Simulation summary

At the DFT-r2SCAN level, NbSi$_{2}$ in Cmcm, No. 63 shows a density of states within about 0.2 eV of the Fermi level of 0.378 states/eV per atom. At the DFT-r2SCAN level, W$_{4}$GaGeC$_{2}$ in P-6m2, No. 187 (using the V$_{4}$GaGeC$_{2}$ cell parameters) shows a density of states within about 0.2 eV of the Fermi level of 0.447 states/eV per atom. At the MS1 level, ScTiRe$_{4}$ in F-43m, No. 216 shows a density of states within about 0.2 eV of the Fermi level of 0.927 states/eV per atom. According to DFT-PBEsol, ErCoAg in Imma, No. 74 (using the ErCoZn cell parameters) has a density of states within about 0.2 eV of the Fermi level of 2.501 states/eV per atom, a spin polarisation near the Fermi level of -84.97 % and a largest spin moment on one atom of 2.454 μB. According to DFT-HSE06, NbCo$_{3}$Al$_{2}$ in P4/mmm, No. 123 has a density of states within about 0.2 eV of the Fermi level of 0.312 states/eV per atom, a shear modulus (Hill average) of 126.3 GPa, a Young's modulus (Hill average) of 316.6 GPa, an elastic constant C11 of 371.6 GPa, an elastic constant C12 of 137.0 GPa and an elastic constant C13 of 135.3 GPa. According to rev-vdW-DF2, Zr$_{2}$AuAg in Cmmm, No. 65 has a density of states within about 0.2 eV of the Fermi level of 1.005 states/eV per atom and a mean Fermi velocity of 5.069 10⁵ m/s. According to DFT-HSE06, Mg2Al in P63/mmc has a density of states within about 0.2 eV of the Fermi level of 0.405 states/eV per atom. According to DFT-r2SCAN, RbPdH3 in P63/mmc has a density of states within about 0.2 eV of the Fermi level of 0.109 states/eV per atom.